CrRh2Te4 (C2/m) ((100) in-plane biaxial strain of -3%) was studied in HSE06, where its highest spin moment of any atom equals 3.510 Bohr magnetons. NaTbTe2 (R-3m) was studied in PBEsol+SOC, where its highest spin moment of any atom equals 5.652 Bohr magnetons and its largest magnitude of the atomic orbital moment μ_L equals 1.393 Bohr magnetons. Within r2SCAN+rVV10, C6H16CoN10O8 (P-1) is found to have a highest spin moment of any atom of 2.681 Bohr magnetons. Within PBE+U, Ag4CrNi3O8 (R-3m) is found to have a highest spin moment of any atom of 2.880 Bohr magnetons.